B20 NiSi | GGA-PBEsol | electrical resistivity at 300 K 34 uOhm cm; vs measured: NiSi (Pnma): resistivity = 10.5 μΩ cm (298 K)